Calculated properties

PBE+U run on Eu3Ni6Si2 [Im-3m, cubic] finished: max. atomic spin moment ms = 6.730 Bohr magnetons
DFT-PBEsol run on Sr2MnFeO6 [P4/mmm, tetragonal], +1.5% biaxial strain in the (001) plane finished: max. atomic spin moment ms = 2.816 Bohr magnetons, total energy per atom referenced to zero strain = 4.646 meV/atom, half-trace of the in-plane stress tensor (compression negative) = 4.770 GPa
PBE+U run on PbFe2O3 [P21/m, monoclinic] finished: max. atomic spin moment ms = 3.700 Bohr magnetons
DFT-r2SCAN run on CoNiO2 [P2/m] finished: max. atomic spin moment ms = 2.537 Bohr magnetons
DFT-PBEsol run on CaFe2S4 [I41/amd, tetragonal] finished: max. atomic spin moment ms = 1.349 Bohr magnetons
DFT-PBEsol run on Sc2FeAlO6 [C2/m] (remark: doubtful) finished: max. atomic spin moment ms = 2.022 Bohr magnetons
HSE03 run on VAsF [Cmmm] finished: max. atomic spin moment ms = 1.982 Bohr magnetons
PBE+U run on Ba2CoO3 [C2/c] finished: max. atomic spin moment ms = 2.570 Bohr magnetons
DFT-PBE run on Mo4CoNi [R-3m, rhombohedral] (remark: doubtful) finished: max. atomic spin moment ms = 0.149 Bohr magnetons
DFT-r2SCAN run on Cr2W2O9 [Fddd, orthorhombic] finished: max. atomic spin moment ms = 2.760 Bohr magnetons
DFT-PBE run on kieserite-type H2NiSeO5 finished: max. atomic spin moment ms = 1.631 Bohr magnetons
DFT-HSE06 run on cubic perovskite BaCrO3 [Pm-3m, cubic] (remark: not the ground state) finished: max. atomic spin moment ms = 2.254 Bohr magnetons